Computed values

cubic AsB (space group F-43m), scandium on the boron site, μ_tot(q = +1) = 1 μB, μ_tot(q = 0) = 0 μB; HISS (remark: it has rearranged away from the named sites; this method missed its lab check); donor level (0/+1) above E_v 0.31 eV; donor level (0/+1) below E_c 1.84 eV
wurtzite AlN (space group P63mc), Li on Al's site next to Si on Al's site, in its lowest form at each charge; DD-r2SCAN (remark: the spin is unsure; not checked against measurements); donor level (0/+1) above E_v 1.18 eV; rate of change with pressure of E_T − E_V for the (+1/0) level -8 meV/GPa; pressure derivative of the (+1/0) level depth below the conduction-band minimum 52 meV/GPa
alpha-Al2O3, tantalum on the aluminum site, μ_tot(q = +1) = 1 μB, μ_tot(q = 0) = 2 μB; HISS (remark: this method missed its lab check); donor level (0/+1) above E_v 6.14 eV; donor level (0/+1) below E_c 3.31 eV
Pb2ZrTiO6 (space group R3m), Pt on Zr's site; r2SCAN with HSE06 band edges (remark: spin-orbit coupling matters here, and is left out; less sure for a partly filled d or f shell; may be too deep; the host's gap is unsure); transition level (-4/0) above E_v 2.25 eV; transition level (-4/0) below E_c 1.63 eV
O3W (space group P2_1/c), palladium in an interstitial position; DD-RSH-CAM (remark: a lower state may be missing; less sure for a partly filled d or f shell; this method missed its lab check); transition level (+3/+4) above E_v 1.71 eV; transition level (+3/+4) below E_c 2.15 eV
Zn on In's site beside a vacancy of Se in free-standing monolayer InSe; r2SCAN+rVV10 (remark: such values missed their lab check); donor level (0/+1) above E_v 0.59 eV; donor level (0/+1) below E_c 1.48 eV; position of the +1/0 defect transition level relative to E_vac -5.68 eV; acceptor level (-1/0) above E_v 1.05 eV; acceptor level (-1/0) below E_c 1.02 eV; position of the 0/-1 defect transition level relative to E_vac -5.22 eV
4H-CSi, complex formed by titanium on the silicon site and magnesium on the silicon site, ground-state configuration in each charge state; DD-r2SCAN (remark: not checked against measurements); double acceptor level (-2/-1) above E_v 1.30 eV; rate of change with pressure of E_T − E_V for the (-1/-2) level 2 meV/GPa; pressure derivative of the (-1/-2) level depth below the conduction-band minimum 1 meV/GPa
stibnite S3Sb2, oxygen in an interstitial position; DD-RSH-CAM (remark: a lower state may be missing; this method missed its lab check); transition level (0/+4) above E_v 0.53 eV; transition level (0/+4) below E_c 1.28 eV; transition level (-2/0) above E_v 0.82 eV; transition level (-2/0) below E_c 0.99 eV
tetragonal GeO2, erbium on the germanium site; r2SCAN with HSE06 band edges + a polaron self-interaction correction (remark: the host's gap may be too narrow; this method missed its lab check; 4f levels left out); acceptor level (-1/0) above E_v 0.74 eV; acceptor level (-1/0) below E_c 3.01 eV
excess Ag atom dissolved in OSG (SiCOH) with 1 methyl : 3 Si, ensemble mean over amorphous models, lowest-energy site in each; DD-PBE0 on r2SCAN geometries (remark: not checked against measurements; the glass is a bond-switching model); double donor level (+1/+2) above E_v 1.63 eV; donor level (0/+1) above E_v 6.35 eV; acceptor level (-1/0) above E_v 7.62 eV
monoclinic O2Zr, lanthanum on the zirconium site; DD-RSH-CAM (remark: less sure for a partly filled d or f shell; this method missed its lab check); transition level (-1/+1) above E_v 1.73 eV
C (space group Fd-3m), B on C's site next to interstitial H, net spin 1 μB at charge -1 and 0 μB at charge -2; HISS (remark: the pair isn't bound at some charges; this method missed its lab check); double acceptor level (-2/-1) above E_v 5.58 eV; double acceptor level (-2/-1) below E_c 0.44 eV
rhombohedral YOF (space group R-3m), Fe on Y's site; r2SCAN with HSE06 band edges (remark: less sure for a partly filled d or f shell; a charge may not be stable; an unsure finite-size correction; the carriers may be the host's own; the host's gap may be too narrow; this method missed its lab check); triple acceptor level (-3/-2) above E_v 6.38 eV; triple acceptor level (-3/-2) below E_c 0.26 eV
B4C (space group Cm), bismuth on the carbon site, site 2a, first coordination shell 6 × B, average site–B distance 1.74 Å; DD-RSH-CAM (remark: spin-orbit coupling matters here, and is left out; this method missed its lab check); transition level (-1/+1) above E_v 2.94 eV; transition level (-1/+1) below E_c 1.07 eV
rhombohedral BaO3Ti (space group R3m), ruthenium on the titanium site; HSE (remark: less sure for a partly filled d or f shell; the host's gap is unsure); acceptor level (-1/0) above E_v 2.45 eV; acceptor level (-1/0) below E_c 1.71 eV; double acceptor level (-2/-1) above E_v 2.84 eV; double acceptor level (-2/-1) below E_c 1.32 eV
rhombohedral LaAlO3 (space group R-3c), C on La's site; G₀W₀@r2SCAN + r2SCAN relaxation energies (remark: r2SCAN misplaces the host's 4f levels; the host's gap may be too narrow; not converged with the cell's size; not checked against measurements); transition level (-1/+1) above E_v 3.23 eV; double acceptor level (-2/-1) above E_v 4.73 eV
Si2CN4 (space group Aea2), Pt on Si's site; DD-RSH-CAM (remark: spin-orbit coupling matters here, and is left out; less sure for a partly filled d or f shell); donor level (0/+1) above E_v 1.35 eV; donor level (0/+1) below E_c 6.11 eV; acceptor level (-1/0) above E_v 2.75 eV; acceptor level (-1/0) below E_c 4.70 eV; double acceptor level (-2/-1) above E_v 4.14 eV; double acceptor level (-2/-1) below E_c 3.32 eV
GaP, gallium interstitial, μ_tot(q = 0) = 1 μB, μ_tot(q = -1) = 0 μB; HSE (remark: one charge is never the lowest (negative U)); acceptor level (-1/0) above E_v 1.64 eV; acceptor level (-1/0) below E_c 0.62 eV
bixbyite Dy2O3, rhodium on the dysprosium site, site 8a, first coordination shell 6 × O, average site–O distance 2.28 Å; r2SCAN with HSE06 band edges (remark: less sure for a partly filled d or f shell; a charge may not be stable; the host's gap may be too narrow); triple acceptor level (-3/-2) above E_v 5.04 eV; triple acceptor level (-3/-2) below E_c 0.42 eV
monoclinic HfO2 (space group P2_1/c), complex formed by copper in an interstitial position and zirconium on the hafnium site, ground-state configuration in each charge state; DD-r2SCAN (remark: not checked against measurements); double donor level (+1/+2) above E_v 3.06 eV; rate of change with pressure of E_T − E_V for the (+2/+1) level -5 meV/GPa; pressure derivative of the (+2/+1) level depth below the conduction-band minimum 13 meV/GPa
zinc-blende GaAs (space group F-43m), Au on Ga's site, net spin 2 μB at charge 0 and 1 μB at charge -1; HSE (remark: the spin is unsure); acceptor level (-1/0) above E_v 0.41 eV; acceptor level (-1/0) below E_c 0.94 eV [measured: GaAs (F-43m): defect level above the valence band = 0.397 eV (for Au, acceptor, substitutional, DLTS)]
Mg3CdTe4 (space group P-43m), interstitial P, an ordered alloy; DD-RSH-CAM (remark: a lower state may be missing; the guest may have taken a host atom's site; spin-orbit coupling matters here, and is left out; this method missed its lab check); transition level (+1/+3) above E_v 0.55 eV; transition level (+1/+3) below E_c 2.81 eV
2H-MoTe2 (space group P63/mmc), Be on Mo's site; G₀W₀@r2SCAN + r2SCAN+rVV10 relaxation energies (remark: not converged with the cell's size; a charge may not be stable; not checked against measurements); acceptor level (-1/0) above E_v 0.56 eV
beta-N4Si3, complex formed by hydrogen in an interstitial position and aluminum on the silicon site, μ_tot(q = -1) = 1 μB, μ_tot(q = -2) = 0 μB; HSE (remark: one charge is never the lowest (negative U); it has rearranged away from the named sites; the pair isn't bound at some charges); double acceptor level (-2/-1) above E_v 3.16 eV; double acceptor level (-2/-1) below E_c 2.60 eV
cubic O3SrTi, rhenium on the strontium site; DD-RSH-CAM (remark: spin-orbit coupling matters here, and is left out; less sure for a partly filled d or f shell; an unsure finite-size correction); transition level (+4/+5) above E_v 1.74 eV; transition level (+4/+5) below E_c 2.53 eV
ferroelectric LiO3Ta (space group R3c), rhenium on the tantalum site; r2SCAN with HSE06 band edges (remark: spin-orbit coupling matters here, and is left out; a charge may not be stable; less sure for a partly filled d or f shell; the host's gap is unsure); double acceptor level (-2/-1) above E_v 4.98 eV; double acceptor level (-2/-1) below E_c 0.46 eV; transition level (-4/-2) above E_v 5.18 eV; transition level (-4/-2) below E_c 0.25 eV
Ge, complex formed by substitutional nitrogen and substitutional carbon, ground-state configuration in each charge state; HSE; double acceptor level (-2/-1) above E_v 0.46 eV; rate of change with pressure of E_T − E_V for the (-1/-2) level 156 meV/GPa; pressure derivative of the (-1/-2) level depth below the conduction-band minimum -104 meV/GPa
GaN, complex formed by iron on the gallium site and boron on the gallium site, μ_tot(q = +1) = 4 μB, μ_tot(q = 0) = 5 μB; HISS (remark: may be a broken-symmetry spin state; this method missed its lab check); donor level (0/+1) above E_v 0.71 eV; donor level (0/+1) below E_c 3.35 eV
AlGa3P4 (space group P-43m), iridium on the aluminum site, alloy with an ordered atomic arrangement; DD-RSH-CAM (remark: spin-orbit coupling matters here, and is left out; less sure for a partly filled d or f shell; a charge may not be stable); double acceptor level (-2/-1) above E_v 2.21 eV; double acceptor level (-2/-1) below E_c 0.16 eV
As2Se3 (space group C2/m), tantalum in an interstitial position; DD-RSH-CAM (remark: a lower state may be missing; the guest may have taken a host atom's site; spin-orbit coupling matters here, and is left out; less sure for a partly filled d or f shell; a charge may not be stable; an unsure finite-size correction; this method missed its lab check); transition level (+3/+5) above E_v 0.12 eV; transition level (+3/+5) below E_c 0.82 eV
α-quartz O2Si, complex formed by a missing silicon atom and phosphorus on the silicon site, total magnetic moment 1 μB for q = 0 and 0 μB for q = -1, metastable configuration at q = 0; DD-r2SCAN; acceptor level (-1/0) above E_v 3.64 eV; acceptor level (-1/0) below E_c 6.94 eV
AlInP2 (space group P-4m2), potassium on the indium site; r2SCAN with HSE06 band edges; double acceptor level (-2/-1) above E_v 1.27 eV; double acceptor level (-2/-1) below E_c 1.00 eV